| crystal | space group | system | method | remark | result |
|---|---|---|---|---|---|
| B-Nb₂O₅ | - | Rh_Nb center | HSE06 | a charge may not be stable | FWHM at 300 K of the luminescence from electron capture by a centre of charge -1 0.68 eV |
| Al7BN8 | Cm | interstitial Si, an ordered alloy | DD-RSH-CAM | a lower state may be missing; not converged with the cell's size; this method missed its lab check on levels | free-to-bound emission linewidth at 300 K (hole capture in charge state +1) 0.77 eV |
| c-BN | - | Pb_B center | HSE06 | not converged with the cell's size; this method missed its lab check on levels | free-to-bound emission linewidth at 300 K (hole capture in charge state 0) 0.67 eV |
| ferroelectric LiTaO3 | R3c | Pt on Ta's site | DD-RSH-CAM | a charge may not be stable | FWHM at 300 K of the luminescence from electron capture by a centre of charge 0 0.75 eV |
| zinc-blende AlP | - | Nb_Al center | HSE06 | - | FWHM at 300 K of the luminescence from electron capture by a centre of charge +1 0.25 eV |
| Al8SbAs7 | F-43m | Na on Al's site, an ordered alloy, on the 16e site with 4 As neighbours at a mean 2.48 Å | HSE06 | - | FWHM at 300 K of the luminescence from electron capture by a centre of charge -1 0.27 eV |
| MgZn3Se4 | P-43m | Ir on Zn's site, an ordered alloy | DD-RSH-CAM | - | FWHM at 300 K of the luminescence from electron capture by a centre of charge +1 0.38 eV |